Computed values

At the r2SCAN on r2SCAN+rVV10 geometries level, reacted WCl6 (split into Cl5W (on Hf and O) and Cl (on Hf)) on hydroxylated (-111) surface of monoclinic HfO2 with 2.3 terminal and 2.3 bridging OH groups per nm² (surface coverage 0.76 nm⁻²) (remark: other products may be lower) shows a vacuum-level shift upon adsorption (vs. the adsorbate-free surface) of 0.62 eV.